{"formula": "KLiNb2O6", "sg": "C2", "case": "+0.8% equibiaxial strain in (001)", "xc": "HSE06@PBE", "calculated minimum direct energy gap [eV]": 5.625}